Compound  Symmetry  Case  Theory  Remark  Result  experimental value
La$_{4}$ZrSi$_{2}$O$_{12}$  R$\bar{3}$  -  PBEsol  doubtful  conduction-band effective mass 2.39 m_e  -
ordered Sc$_{0.5}$In$_{0.5}$N  P4/mmm  neutral scandium-site vacancy (V$_{\mathrm{Sc}}$), 32-site supercell, all Δμ = 0 relative to the elemental phases  r²SCAN  doubtful  ΔE$_{f}$ 9.48 eV  -
GaAl5As6  Pmm2  Ge substituting for As (site 3 of 4), 1 in 24  PET-OMat-S (machine-learned potential)  -  substitution energy E$_{sub}$ 1.27 eV  -
(101)-oriented BaMn$_{2}$Sb$_{2}$ surface  I4/mmm  8.4 Å thick layer  PBEsol  not the ground state  γ$_{surf}$ 0.59 J m-2  -
Si$_{3}$H  -  ultrathin sheet  PBE0@PBE  -  calculated bandgap energy 2.35 eV  -
PdSeS  P2$_{1}$/c  neutral sulfur-site vacancy (V$_{\mathrm{S}}$), 24-site supercell, all Δμ = 0 relative to the elemental phases  PET-OMat-S (machine-learned potential)  doubtful: it includes the strain energy of another functional's geometry  ΔE$_{f}$ 1.91 eV  -
rock-salt SrS  Fm-3m  -  r²SCAN  -  calculated bandgap energy 2.90 eV  band gap = 4.1 eV (298 K)
NbC  -  (001)-oriented slab, t ≈ 9 Å, outermost Nb atoms replaced with In  LDA  -  work function φ 3.82 eV  -
zinc-blende CdSe  F-43m  (110) surface, 4.3 Å film  PBEsol  -  γ$_{surf}$ 0.29 J m-2  -
MoIrCuAl6  I4mm  (100) surface, 6.0 Å film  PBE  -  calculated bandgap energy 0.00 eV  -
wurtzite GaP  P63mc  neutral Ga interstitial, 36-atom cell, Ga-rich  r2SCAN+D3(BJ)-ATM  doubtful: it includes the strain energy of another functional's geometry  ΔE$_{f}$ 3.61 eV  -
PbFCl-type BaFCl  -  neutral fluorine-site vacancy (V$_{\mathrm{F}}$), 24-atom supercell  HSE06@PBE  -  calculated largest gap near E$_{F}$ 5.051 eV; calculated electronic gap between occupied and empty levels 1.160 eV; total magnetization of the cell 1 μB; largest on-site spin moment 0.028 μB  -